HSE06 on r2SCAN geometries run on amorphous oxide of Ga and Zn in the atomic ratio 5:1, O atom (bonded to 2 Ga and 1 Zn at 1.84 to 1.96 Å), undefected host, quenched structure no. 5 (remark: such values missed their lab check; a learned potential made the glass) finished: quadrupole coupling C_Q of ¹⁷O = 5.17 MHz
HSE06 on r2SCAN geometries run on amorphous indium gallium zinc oxide with an atomic ratio of In:Ga:Zn = 2:1:2, O atom (bonded to 3 In and 1 Zn; 2.51 Å from the defect) at an O vacancy holding two H (charge 0; as two H on metals; the missing O was bonded to 3 In and 1 Zn; nearest metals In at 2.0 Å, Zn at 2.1 Å, In at 2.2 Å, In at 2.3 Å and Zn at 3.6 Å) (remark: such values missed their lab check; a learned potential made the glass) finished: quadrupole coupling C_Q of ¹⁷O = 2.14 MHz
r2SCAN run on amorphous oxide of In and Zn in the atomic ratio 2:1, O atom (neighbours Zn at 1.97 Å (which has 4 O), In at 2.15 Å (4 O), In at 2.22 Å (6 O), In at 2.34 Å (6 O); 2.69 Å from the defect) at an O vacancy (charge +2; the missing O was bonded to 3 In; nearest metals In at 2.0 Å, In at 2.5 Å, In at 3.4 Å, In at 3.5 Å and In at 3.7 Å) (remark: such values missed their lab check; a learned potential made the glass; the sign means little, as η is near 1) finished: quadrupole coupling C_Q of ¹⁷O = 3.87 MHz, field-gradient asymmetry η = 0.97
r2SCAN run on amorphous oxide of In and Ga in the atomic ratio 1:5, O atom (bonded to 3 Ga; 2.79 Å from the defect) at an O vacancy (charge 0; the missing O was bonded to 3 Ga; nearest metals Ga at 1.7 Å, Ga at 2.2 Å, Ga at 2.2 Å, Ga at 3.4 Å and Ga at 3.5 Å) (remark: such values missed their lab check; a learned potential made the glass; includes a lasting rearrangement of the glass) finished: quadrupole coupling C_Q of ¹⁷O = 4.65 MHz, field-gradient asymmetry η = 0.60
HSE06 on r2SCAN geometries run on amorphous In-Ga-Zn oxide (In:Ga:Zn = 3:2:1), O atom (bonded to 3 In and 1 Ga; 3.23 Å from the defect) at interstitial H (charge +1; as a hydroxyl; nearest metals Ga at 2.4 Å, In at 2.6 Å, Ga at 2.7 Å, Ga at 2.7 Å and In at 3.2 Å) (remark: such values missed their lab check; a learned potential made the glass) finished: quadrupole coupling C_Q of ¹⁷O = 1.13 MHz
r2SCAN run on amorphous In-Ga-Zn oxide (In:Ga:Zn = 1:4:1), O atom (bonded to 3 Ga and 1 Zn; 2.82 Å from the defect) at an O vacancy holding two H (charge 0; as two H on metals; the missing O was bonded to 1 In, 1 Ga and 1 Zn; nearest metals Zn at 2.1 Å, Ga at 2.2 Å, In at 2.6 Å, Ga at 2.8 Å and Zn at 3.1 Å) (remark: such values missed their lab check; a learned potential made the glass) finished: quadrupole coupling C_Q of ¹⁷O = 2.25 MHz, field-gradient asymmetry η = 0.85
LAK on r2SCAN geometries run on amorphous In-Ga-Zn oxide (In:Ga:Zn = 4:1:1), O atom (bonded to 2 In and 1 Ga; 2.70 Å from the defect) at an O vacancy with one H 2.5 Å away (charge -1; as H on metal; the missing O was bonded to 4 In; the metals nearest to the vacant site are In at 1.9 Å, In at 2.0 Å, In at 2.0 Å, In at 2.4 Å and In at 3.7 Å) (remark: such values missed their lab check; a learned potential made the glass; the structure isn't a minimum in HSE06; it may ionize in a larger cell; metals trap two of the electrons, and in HSE06 such forms are almost never as stable as charge +1; includes a lasting rearrangement of the glass) finished: quadrupole coupling C_Q of ¹⁷O = 5.73 MHz
r2SCAN run on amorphous In-Ga-Zn oxide (In:Ga:Zn = 3:1:1), O atom (bonded to 3 In; 3.43 Å from the defect) at interstitial H (charge -1; as a hydroxyl; nearest metals Zn at 2.3 Å, In at 2.5 Å, Zn at 2.5 Å, In at 2.7 Å and In at 3.0 Å) (remark: such values missed their lab check; a learned potential made the glass; metals trap two of the electrons, and in HSE06 such forms are almost never as stable as charge +1) finished: quadrupole coupling C_Q of ¹⁷O = 3.94 MHz, field-gradient asymmetry η = 0.30
r2SCAN run on amorphous In-Ga-Zn oxide (In:Ga:Zn = 1:3:2), O atom (bonded to 3 Ga at 1.83 to 1.92 Å), defect-free, quenched sample 8 (remark: such values missed their lab check; a learned potential made the glass) finished: quadrupole coupling C_Q of ¹⁷O = 6.55 MHz, field-gradient asymmetry η = 0.05
LAK on r2SCAN geometries run on amorphous oxide of In and Zn in the atomic ratio 5:1, O atom (bonded to 1 In and 3 Zn; 3.23 Å from the defect) at an O vacancy (charge 0; the missing O was bonded to 1 In and 2 Zn; nearest metals Zn at 1.6 Å, Zn at 1.6 Å, In at 1.8 Å, In at 3.1 Å and In at 3.6 Å) (remark: such values missed their lab check; a learned potential made the glass) finished: quadrupole coupling C_Q of ¹⁷O = 2.89 MHz
HSE06 on r2SCAN geometries run on amorphous oxide of In and Ga in the atomic ratio 1:2, O atom (bonded to 3 In; 3.55 Å from the defect) at an O vacancy holding two H (charge +2; as one H on metal and a hydroxyl; the missing O was bonded to 3 Ga; nearest metals Ga at 1.8 Å, Ga at 2.3 Å, Ga at 2.7 Å, Ga at 3.0 Å and Ga at 3.0 Å) (remark: such values missed their lab check; a learned potential made the glass) finished: quadrupole coupling C_Q of ¹⁷O = 5.94 MHz
r2SCAN run on amorphous oxide of In and Ga in the atomic ratio 3:1, O atom (bonded to 3 In at 2.05 to 2.13 Å), undefected host, quenched structure no. 8 (remark: such values missed their lab check; a learned potential made the glass) finished: quadrupole coupling C_Q of ¹⁷O = 5.34 MHz, field-gradient asymmetry η = 0.49
r2SCAN run on amorphous In-Ga-Zn oxide (In:Ga:Zn = 2:1:3), O atom (bonded to 2 In and 2 Zn; 2.67 Å from the defect) at interstitial H (charge -1; as a hydroxyl; nearest metals Zn at 2.5 Å, In at 2.5 Å, Zn at 2.5 Å, Zn at 2.6 Å and In at 2.7 Å) (remark: such values missed their lab check; a learned potential made the glass; it may ionize in a larger cell; metals trap two of the electrons, and in HSE06 such forms are almost never as stable as charge +1) finished: quadrupole coupling C_Q of ¹⁷O = -2.55 MHz, field-gradient asymmetry η = 0.09
LAK on r2SCAN geometries run on amorphous In-Ga oxide (In:Ga = 2:1), O atom (bonded to 2 In and 2 Ga; 3.78 Å from the defect) at an O vacancy holding two H (charge 0; as two H on metals; the missing O was bonded to 4 In; nearest metals In at 2.2 Å, In at 2.2 Å, In at 2.3 Å, In at 2.4 Å and Ga at 3.7 Å) (remark: such values missed their lab check; a learned potential made the glass) finished: quadrupole coupling C_Q of ¹⁷O = 3.33 MHz
LAK on r2SCAN geometries run on amorphous indium gallium zinc oxide with an atomic ratio of In:Ga:Zn = 2:3:1, O atom (neighbours Ga at 1.83 Å (which has 4 O), In at 2.12 Å (4 O), In at 2.13 Å (4 O); 2.69 Å from the defect) at an O vacancy (charge 0; the missing O was bonded to 3 In; nearest metals In at 1.4 Å, In at 2.1 Å, In at 2.2 Å, Ga at 3.1 Å and Zn at 3.3 Å) (remark: such values missed their lab check; a learned potential made the glass) finished: quadrupole coupling C_Q of ¹⁷O = 4.91 MHz, field-gradient asymmetry η = 0.64
LAK on r2SCAN geometries run on amorphous oxide of Ga and Zn in the atomic ratio 1:2, O atom (bonded to 1 Ga and 3 Zn; to 1 Ga and 2 Zn without the defect; 2.82 Å from the defect) at an O vacancy holding two H (charge 0; as two H on metals; the missing O was bonded to 1 Ga and 3 Zn; nearest metals Ga at 1.8 Å, Zn at 2.1 Å, Zn at 2.2 Å, Zn at 3.1 Å and Zn at 3.2 Å) (remark: such values missed their lab check; a learned potential made the glass; includes a lasting rearrangement of the glass) finished: quadrupole coupling C_Q of ¹⁷O = 4.55 MHz